Simulation summary

| formula | symmetry | system | method | result |
|---|---|---|---|---|
| VMoSi4 | Cmme | - | LDA | density of states within about 0.4 eV of the Fermi level 0.310 states/eV per atom |
| Hf6PtBi | Pm-3 | neutral antisite bismuth on the hafnium sublattice (BiHf), cell size N_atoms = 32 | HSE06 | density of states within about 0.4 eV of the Fermi level 0.604 states/eV per atom |
| Pd2Au5AgHg | Cm | - | PBEsol | density of states within about 0.4 eV of the Fermi level 0.345 states/eV per atom; energy of mixing from Pd2Au5Ag2 and Pd2Au5Hg2 in the C2/m structure 1.858 meV/atom |
| Mg3Pt3Al2 | P63/mcm | neutral platinum self-interstitial (Pt_i), cell size N_atoms = 32 | LDA | density of states within about 0.4 eV of the Fermi level 0.349 states/eV per atom |